Ti2AgAl [P3m1] was studied in DFT-PBEsol, where its basal-plane resistivity scaling figure of merit (ρ$_{0λ}$) equals 16.61 10⁻¹⁶ Ω m², its (ρλ)_c equals 100.8 10⁻¹⁶ Ω m², its isotropic Poisson ratio (VRH) equals 0.288, its aggregate compressional wave velocity V$_{P}$ equals 5.764 km/s, its polycrystalline shear wave velocity equals 3.146 km/s and its Debye temperature Θ$_{D}$ from the average sound velocity equals 411.1 K.
Al1 Co1 Cu1 Ti1 [P4mm, tetragonal] was studied in PW91, where its basal-plane resistivity scaling figure of merit (ρ$_{0λ}$) equals 9.695 10⁻¹⁶ Ω m² and its (ρλ)_c equals 15.56 10⁻¹⁶ Ω m².
Within DFT-PBEsol, Na1 Se2 Ti1 [R-3m, rhombohedral] (in the NaTiS$_{2}$ lattice) is found to have a basal-plane resistivity scaling figure of merit (ρ$_{0λ}$) of 11.66 10⁻¹⁶ Ω m² and a (ρλ)_c of 50.12 10⁻¹⁶ Ω m².
molybdenum (-0.8% isotropic strain within the (001) plane) was studied in DFT-r2SCAN, where its basal-plane resistivity scaling figure of merit (ρ$_{0λ}$) equals 6.115 10⁻¹⁶ Ω m², its (ρλ)_c equals 6.226 10⁻¹⁶ Ω m², its strain energy E$_{s}$ equals 3.486 meV per atom and its mean in-plane normal stress in the tension-positive convention equals -4.534 GPa.
B2 Ta1 V1 [P-6m2, hexagonal] was studied in DFT-PBEsol, where its basal-plane resistivity scaling figure of merit (ρ$_{0λ}$) equals 49.80 10⁻¹⁶ Ω m² and its (ρλ)_c equals 22.25 10⁻¹⁶ Ω m².
strontium subnitride [R-3m, rhombohedral] was studied in WC, where its basal-plane resistivity scaling figure of merit (ρ$_{0λ}$) equals 26.06 10⁻¹⁶ Ω m² and its (ρλ)_c equals 266.3 10⁻¹⁶ Ω m².
Within BLYP, hexagonal close-packed zinc (at a pressure of 15 GPa) is found to have a basal-plane resistivity scaling figure of merit (ρ$_{0λ}$) of 10.09 10⁻¹⁶ Ω m² and a (ρλ)_c of 7.704 10⁻¹⁶ Ω m².
tantalum phosphide [P-6m2, hexagonal] (in the MoP lattice) was studied in DFT-PBEsol, where its basal-plane resistivity scaling figure of merit (ρ$_{0λ}$) equals 47.24 10⁻¹⁶ Ω m² and its (ρλ)_c equals 29.54 10⁻¹⁶ Ω m².